Task: estimate the r²SCAN result for La3P2Se (P-3m1).
Answer: computed band gap Eg 0.00 eV

Task: estimate the r²SCAN result for monoclinic PtTb₂Zn (P2₁/m, No. 11).
Answer: G-modulus 24 GPa and Young's modulus 65 GPa

Q: What does r²SCAN give for La3Si4 (Immm)?
A: The ΔHf is -0.78 eV/atom.

Q: What does r²SCAN give for Cu2MgSiS4 (Pmn21)?
A: The r2SCAN electronic dielectric constant is 6.05.

Q: What does r²SCAN give for monoclinic Bi₃InSe₈Sn₂ (C2/m, No. 12)?
A: The r2SCAN electronic dielectric constant is 15.20.

Q: What does HSE give for Sr4SnO6 (Cmce)?
A: The computed smallest direct gap is 4.73 eV and the computed energy gap including spin-orbit interaction is 4.72 eV.

Task: estimate the derived from HSE06, and from the study of doping limits (r²SCAN+rVV10, against HSE06's band edges) result for tetragonal Cu₄P₈Si (I4₁/a, No. 88).
Answer: separation of the n-type and p-type Fermi-level pinning energies 1.28 eV

Task: estimate the r²SCAN result for Ca3MoO6 (P21/c).
Answer: theoretical density 4.06 g cm⁻³, decomposition energy (negative if stable) 8 meV/atom and cohesive energy Ec 5.83 eV/atom

Q: What does r²SCAN give for Rb2SrBr4 (Pbam)?
A: The total magnetic moment per atom is 0.00 μ_B/atom.

Task: estimate the HSE result for orthorhombic FNbO₄Zr (P222₁, No. 17).
Answer: computed band gap Eg 4.70 eV

Q: What does a fit to the RPA's screening (on r²SCAN's bands) give for rhombohedral InNaS₂ (R3̄m, No. 166)?
A: The screening parameter μ is 1.24 Å⁻¹.

Q: What does r²SCAN+rVV10 give for orthorhombic BPdRh (Fdd2, No. 43)?
A: The theoretical density is 10.18 g cm⁻³, the decomposition energy (negative if stable) is -15 meV/atom, the cohesive energy Ec is 5.87 eV/atom and the total DOS at the Fermi energy is 0.41 per eV per atom.